Simulation summary

a freestanding (-111)-oriented monoclinic HfO2 (P21/c) thin film with a thickness of 6 cation layers (2 × 1 lateral supercell, no passivation, Y_Hf ×2 and V_O ×1 per 87 Å² cell, dopants in the outermost cation plane) was studied in r²SCAN+rVV10 (remark: not checked against measurements), where its effective coordination number averaged over Y sites equals 5.45, its average Y bond length equals 2.253 Å, its ⟨q_Bader⟩ of Y equals 2.25 e, its minimum distance between yttrium atoms equals 3.90 Å, its distance from the O vacancy to the nearest Y atom equals 2.17 Å and its avg. bond-vector change (far from dopants) equals 0.01 Å.